First-principles data

CH3CH(CH3)NCHCH3 adsorbed on Al/Cu-terminated θ-CuAl2(101) was studied in rev-vdW-DF2, where its shortest bond from adsorbate C to surface Al equals 2.08 Å, its shortest bond from adsorbate N to surface Al equals 1.90 Å, its shortest bond from adsorbate N to surface Cu equals 2.08 Å, its longest C-C bond length within the adsorbate equals 1.53 Å and its longest C-N bond length within the adsorbate equals 1.50 Å.
Within PBEsol on HSE06 geometries, a nearest-neighbor Ta(Hf)–Sr(Hf) pair in baddeleyite-type hafnium oxide (charge -2, spin 1/2, about C1 symmetry, nucleus: Hf with 7 O at 2.04 to 2.25 Å, 3.54 Å from the atom with the most spin) is found to have a net spin on the atom (in its Voronoi cell) of 0.008 electrons.
A nearest-neighbor Zn(Ga)–C(O) pair in monoclinic gallium oxide (in its lowest form at each charge) was studied in HSE06 (remark: the pair may not be bound; not checked against measurements), where its relaxation volume (charge -1, Fermi level at the valence band top) equals 9.1 Å³, its relaxation volume (charge -1, Fermi level at the conduction band bottom) equals 1.7 Å³, its slope of the formation energy with tensile biaxial strain in the (001) plane (charge -1, Fermi level at the valence band top) equals -309 meV/% and its slope of the formation energy with tensile strain under uniaxial stress along [100] (charge -1, Fermi level at the valence band top) equals -113 meV/%.
Within rev-vdW-DF2, RhCl(CO)2 on B-precovered Rh(211) (10.3 B/nm²) (1.07 nm² cell) (remark: this method missed its lab check on clean surfaces; it may split as it lands) is found to have an adsorption energy (negative if bound) of -4.04 eV.